Calculated properties

* monoclinic ordered AgGaSe<sub>0.5</sub>S<sub>1.5</sub> (space group C2), free holes: r2SCAN + spin-orbit coupling highest power factor over relaxation time (with a coefficient of at least 100 microvolt per K, 300 K) 16 ×10¹⁰ W/(m K² s)
* monoclinic BaSn<sub>2</sub>S<sub>3</sub> (space group P2<sub>1</sub>/m): r2SCAN + spin-orbit coupling undoped carriers of each sign (900 K) 8.6e+15 per cm³
* triclinic CuCo<sub>2</sub>(PO<sub>4</sub>)<sub>2</sub> (space group P-1): r2SCAN+U and HSE06 strongest infrared line 963 cm-1, strongest infrared line's intensity 1890 km/mol, total infrared intensity 8398 km/mol, highest polar longitudinal frequency 1169 cm-1
* anduoite (RuAs<sub>2</sub>): DFT-r2SCAN mean linear thermal expansion (1000 K) 7.2 ppm/K, mean linear thermal expansion (1300 K) 7.2 ppm/K
* monoclinic Ba<sub>2</sub>SrIn<sub>2</sub>As<sub>4</sub> (space group C2/m): r2SCAN + spin-orbit coupling (remark: The undoped crystal's own electrons and holes change the coefficient by 10 μV/K or more up to 10¹⁸ per cm³ at 600 K and up to 10¹⁹ at 900 K, and the second set's often at heavier doping and lower temperature too. Those values, of which some even have their sign reversed, hang on the gap, and on giving electrons and holes the same relaxation time. r2SCAN usually makes a gap too narrow. HSE06 gives these bands a gap of 0.73 eV) undoped conductivity over relaxation time (best conducting, 300 K) 0.00046 ×10¹⁸ per Ω m s, undoped conductivity over relaxation time (best conducting, 600 K) 0.13 ×10¹⁸ per Ω m s, undoped conductivity over relaxation time (best conducting, 900 K) 1.2 ×10¹⁸ per Ω m s, undoped conductivity over relaxation time (second, 300 K) 0.00029 ×10¹⁸ per Ω m s, undoped conductivity over relaxation time (second, 600 K) 0.072 ×10¹⁸ per Ω m s, undoped conductivity over relaxation time (second, 900 K) 0.56 ×10¹⁸ per Ω m s
* tetragonal YBi(PO<sub>4</sub>)<sub>2</sub> (space group I-4m2), conduction electrons: HSE06 + spin-orbit coupling Seebeck coefficient at 900 K (doping 1e+18 per cm³) -769 μV/K, Seebeck coefficient at 900 K (doping 1e+19 per cm³) -571 μV/K, Seebeck coefficient at 900 K (doping 1e+20 per cm³) -373 μV/K, Seebeck coefficient at 900 K (doping 1e+21 per cm³) -183 μV/K
* monoclinic ordered FeSe<sub>1.5</sub>S<sub>0.5</sub> (space group Pm), at 600 K: DFT-r2SCAN frequency below which heat is carried in 100 nm grains (50%) 124 cm-1, frequency below which heat is carried in 100 nm grains (90%) 220 cm-1
* hexagonal Zn<sub>4</sub>InGaO<sub>7</sub> (space group P6<sub>3</sub>/mmc), at 300 K: DFT-r2SCAN cubic forces at classical thermal displacements percent of harmonic 18, four phonon percent of heat carrying phonons scattering 8, tunnelling percent of conductivity 1
* Rb4CaBr6 (space group R-3c), electrons: r2SCAN + spin-orbit coupling Seebeck coefficient at 600 K (doping 1e+18 per cm³) -459 μV/K, Seebeck coefficient at 600 K (doping 1e+19 per cm³) -264 μV/K, Seebeck coefficient at 600 K (doping 1e+20 per cm³) -100 μV/K
* Ca3Sn2O7 (space group Cmcm): DFT-r2SCAN energy of formation -2.58 eV/atom
* Mg3BN3 (space group P4/mmm), at 300 K: DFT-r2SCAN frequency below which heat is carried in 100 nm grains (50%) 196 cm-1, frequency below which heat is carried in 100 nm grains (90%) 352 cm-1
* monoclinic Bi<sub>2</sub>O<sub>3</sub>: DFT-r2SCAN rms displacement at 298 K (Bi, a) 0.090 Å, rms displacement at 298 K (Bi, b) 0.097 Å, rms displacement at 298 K (Bi, c) 0.099 Å, rms displacement at 298 K (O, a) 0.105 Å, rms displacement at 298 K (O, b) 0.121 Å, rms displacement at 298 K (O, c) 0.105 Å